Calculations on Mg2YSbO6 (R-3) with DFT-LDA yield a CBM effective mass of 0.41 m_0.